| compound | case | functional | remark | ΔE of reaction with adsorbates at infinite separation [eV] |
|---|---|---|---|---|
| the reaction H2O2* → 2 OH* on Ir(111) precovered with 1.9 (Cp) per nm² | 1.61 nm² cell | RPBE//rev-vdW-DF2 | not checked against measurements; the layer has a lower arrangement that the search missed | -2.39 |